tetragonal iron aluminum silicide (FeAl3Si2) (I4cm, tetragonal) by r2SCAN => ΔE_f -0.1 eV/atom
monoclinic zinc nickel oxide (ZnNi4O5) (C2/m, monoclinic) by r²SCAN+U => max. atomic moment 1.67 Bohr magnetons, μ_0M 0.00 T, energetic preference for ferromagnetism over the lowest-lying alternative ordering -81 meV per magnetic atom
trigonal potassium palladium carbide (K2PdC2) (P-3m1, trigonal), temperature: 300 by HSE06 => highest principal lattice thermal conductivity at 300 K from the Peierls–Boltzmann equation with the HSE06 hybrid functional 13.29 W/m-K, mean phonon thermal conductivity κ_ph at 300 K for isotopically pure material (Boltzmann transport, HSE06) 5.72 W/m-K, fractional four-phonon scattering rate Γ_4/Γ_tot of heat-carrying phonons at 300 K from the HSE06 Boltzmann transport equation (BTE) 19.0 %, phonon MFP at 50% of cumulative κ_L at 300 K from the HSE06 Boltzmann transport equation 16.6 nm, lattice thermal conductivity along the a axis at 300 K from the Boltzmann transport equation with HSE06 1.80 W/m-K, κ_L along b at 300 K (BTE, HSE06) 1.80 W/m-K
monoclinic intermetallic Lu2NiSn2 (C2/m, monoclinic) by r²SCAN+rVV10 => net spin moment 0.0 μB/atom
orthorhombic intermetallic Er2Pd3Ga5(1 5 1) (Cmc21, orthorhombic) by r2SCAN => surface energy σ 1.4 J m-2
orthorhombic Al5As3S3 (Pmm2, orthorhombic) by G0W0 from r²SCAN, with spin-orbit coupling where it matters, averaged at 300 K, over all directions => avg. m_h* at the G0W0 level 0.39 m_0
triclinic CsTe4Se2 (P1, triclinic) by r²SCAN's bands fitted to HSE06's (with spin-orbit coupling) => input bandgap (HSE06+SOC) 1.13 eV
BaW2O6 (C2/m), (11-1) surface by r2SCAN => IP 4.9 eV
trigonal Ge2Te3 (P-31m, trigonal) by Boltzmann equation in r²SCAN+D4 (remark: without scattering by electrons) => average lattice thermal conductivity at 300 K from the Boltzmann transport equation with r2SCAN 1.83 W/m-K, κ_lat along the lowest-conductivity axis (T = 300 K, BTE, r²SCAN) 0.83 W/m-K, lattice thermal conductivity anisotropy κ_max/κ_min at 300 K (dispersion-corrected r2SCAN) 2.81
Sc5SbTe4 (I4/m), (310) surface by r2SCAN => surface energy σ 0.5 J m-2
PrCoGe3 (I4mm), (100) surface, no spin by r2SCAN => work function 4.1 eV
monoclinic Ag2CdSiTeS3 (Cm, monoclinic) by r2SCAN => mean atomic volume 24 Å³/atom
KCuTe2 (P21/c) by HSE06 => calculated min. direct gap 1.64 eV
rhombohedral intermetallic La6Rh3Pd(11-20) (R3, rhombohedral) by r2SCAN => surface energy σ 0.8 J m-2
trigonal La3N2S (P-3m1, trigonal) by isotropic Eliashberg theory in r²SCAN => isotropic Eliashberg T_c (r2SCAN, SOC-corrected where applicable) 0.0 K
monoclinic copper zinc aluminum telluride (CuZnAlTe3) (Cm, monoclinic) by r²SCAN+rVV10 => r2SCAN Boltzmann-transport lattice thermal conductivity κ_l along the best-conducting direction at 300 K 12.35 W/m-K
NbW2C2 (R-3m) by r2SCAN => lowest plasma frequency ω_p along any direction 5.02 eV, maximum plasma frequency over all directions 6.27 eV, intraband plasma frequency for a-axis polarisation 6.27 eV, ω_p (E ∥ b) 6.27 eV, ω_p (E ∥ c) 5.02 eV, root-mean-square Fermi speed ⟨v_F²⟩^(1/2) 6.45 10⁵ m/s
orthorhombic intermetallic Ca2PdZn2 (Immm, orthorhombic) by r2SCAN => volumetric mass density 4.84 g cm⁻³, E_hull (compound itself excluded from the hull) 23 meV per atom, cohesive energy (E_coh) 2.72 eV/atom, DOS at the Fermi level 0.55 per eV per atom
sillenite Bi12SiO20(1 1 0) by r2SCAN => IP 5.6 eV
monoclinic MgB2O4 (C2/c, monoclinic) by HSEsol => calculated band-gap energy 8.8 eV
Cu2Ga2Te3S (C2) by phonons at Γ and the response to a field (r²SCAN+rVV10) => total (electronic + ionic) dielectric constant passed to AMSET 12.9, effective polar-mode energy E_po 28 meV
tetragonal barium tin oxide (Ba3Sn2O7) (I4/mmm, tetragonal) by strained cells' stresses (r²SCAN) => input longitudinal modulus for the AMSET calculation 217 GPa
cubic cerium platinum antimonide (Ce3Pt3Sb4) (I-43d, cubic) by r²SCAN+rVV10 => shear modulus μ 52 GPa, Young's modulus E 133 GPa
monoclinic rhodium tin sulfide (RhSnS) (P21/c, monoclinic) by r²SCAN, from the elastic constants => compressional wave speed in the polycrystal 5.46 km s⁻¹, transverse elastic wave velocity v_t of the polycrystalline material 3.13 km s⁻¹, elastic Debye temperature 387 K
triclinic gadolinium copper oxide (Gd3CuO6) (P-1, triclinic), (2 -1 1) surface by r2SCAN => surface energy σ 0.9 J m-2
monoclinic BaSrCaWO6 (Cm, monoclinic) by r²SCAN+rVV10 => volumetric mass density 6.36 g cm⁻³, E_hull (compound itself excluded from the hull) 14 meV per atom, cohesive energy (E_coh) 6.30 eV/atom
orthorhombic ZnSiAsP(0 1 2) (I212121, orthorhombic) by r2SCAN => surface energy σ 0.9 J m-2
Ti2GaC MAX phase (P63/mmc) by isotropic Eliashberg theory in r²SCAN => superconducting critical temperature T_c from the isotropic Eliashberg equations 0.0 K
orthorhombic molybdenum nickel boride (MoNiB2) (Pnma, orthorhombic) by r2SCAN => bulk modulus K 306 GPa
Na2AgSb (Cmcm) by r2SCAN => bulk modulus K 27 GPa
orthorhombic intermetallic Mn3Rh13(0 1 1) (Amm2, orthorhombic) by r2SCAN => surface energy σ 2.3 J m-2
Tl6Te3S (C2/m) by r²SCAN+rVV10 => net spin moment 0.0 μB/atom